amorphous HfO2 film surface with an areal OH density of 6.7/nm², bis(cyclopentadienyl)dihydridomolybdenum adsorbed, in-plane cell area 1.19 nm², pressure of the gas 10 Pa by transition-state theory on ωB97M-V//r2SCAN+rVV10 (remark: not checked against measurements; one patch of a glass that a learned potential made) -> log10 of the equilibrium fractional coverage by the intact molecule, ignoring reactions (250 °C) -0.1